DFT results

| compound | case | functional | highest single-atom vibrational wavenumber with all other atoms frozen [1/cm] |
|---|---|---|---|
| 4H-SiC | Ga_Si–S_C complex, 4H polytype, charge +1, Cs symmetry, atom: the defect's S, with 3 Si and 1 Ga as neighbours | HSE06 at r2SCAN's lattice | 428 |